Calculated properties

formula; space group; theory; result
CrWF6; P312; r2SCAN+U; "ρ 5.90 g cm⁻³; energy above the convex hull of competing phases 14 meV atom⁻¹"
CaGd2O4; Fd-3m; r2SCAN meta-GGA; "ρ 6.03 g cm⁻³; energy above the convex hull of competing phases 78 meV atom⁻¹; cohesive energy (E_coh) 6.57 eV per atom"
CaCoO3; Pm-3m; r2SCAN meta-GGA; "ρ 4.75 g cm⁻³; cohesive energy (E_coh) 4.98 eV per atom; DOS at the Fermi level 0.528 per eV per atom"
TlInI2; Amm2; r2SCAN+rVV10; "ρ 6.38 g cm⁻³; energy above the convex hull of competing phases 0 meV atom⁻¹; cohesive energy (E_coh) 2.60 eV per atom"